First-principles data

With GGA-PBEsol, we obtain for La3Ga5SnO14 [P321] (-3% biaxial strain in the (0001) plane, other dimensions held) a strain energy of 23.76 meV/atom and a half-trace of the in-plane stress tensor (compression negative) of -9.892 GPa.
Calculations on Mg2Pb5Se2Te5 [R3m, no. 160] (biaxial ε∥ = +1%, (0001) plane) with r²SCAN yield a strain energy of 1.335 meV/atom and a half-trace of the in-plane stress tensor (compression negative) of 0.701 GPa.
Calculations on Co6Ta7 mu phase (+3% uniaxial deformation along [0001], cell otherwise fixed) with EAM (force field) yield a strain energy of 9.637 meV/atom and a σ (uniaxial, tension positive) of 6.797 GPa.
With r²SCAN+D3(BJ), we obtain for C14H12O8S4 [P-1, no. 2] (+3.6% uniaxial deformation along [100], cell otherwise fixed) a strain energy of 1.250 meV/atom and a σ (uniaxial, tension positive) of 0.937 GPa.
With PET-OMat-S+D3(BJ) (machine-learned potential), we obtain for CdCa2PSb [Cmc21, no. 36] (uniaxial strain ∥ [100]: -1%) a strain energy of 0.615 meV/atom and a σ (uniaxial, tension positive) of -0.766 GPa.
Calculations on PdPtFe4 [F-43m, no. 216] (uniaxial strain ∥ [001]: +2%) with GGA-PBEsol yield a strain energy of 3.179 meV/atom and a σ (uniaxial, tension positive) of 4.118 GPa.
Calculations on Ni7Rh3 [C2/m, no. 12] (biaxial ε∥ = +1%, (100) plane) with MACE-MPA-0 (machine-learned potential) yield a strain energy of 2.891 meV/atom and a half-trace of the in-plane stress tensor (compression negative) of 3.784 GPa.
With r²SCAN, we obtain for Al5Ag4Ni [P3m1, no. 156] ((0001)-plane biaxial strain: -3%, cell clamped out of plane) (remark: doubtful) a strain energy of 24.39 meV/atom.
Calculations on Al3GaN2P2 [P3m1, no. 156] (biaxial ε∥ = +1.5%, (11-20) plane) with GGA-PBEsol yield a strain energy of 4.593 meV/atom and a half-trace of the in-plane stress tensor (compression negative) of 3.014 GPa.
With SevenNet-0 (machine-learned potential), we obtain for PtBaK2O4 [I-4m2, no. 119] (biaxial ε∥ = +2%, (001) plane) a strain energy of 6.886 meV/atom and a half-trace of the in-plane stress tensor (compression negative) of 2.847 GPa.
With MACE-MPA-0+D3(BJ) (machine-learned potential), we obtain for Ga5As2Sb3 [I-4m2, no. 119] (uniaxial strain ∥ [110]: +0.8%) a strain energy of 0.216 meV/atom and a σ (uniaxial, tension positive) of 0.331 GPa.
Calculations on Ga4Al2As3Bi3 [P3m1] (+1.8% shear strain between [11-20] and [0001]) with GGA-PBEsol yield a strain energy of 0.679 meV/atom and a tangential stress of 0.444 GPa.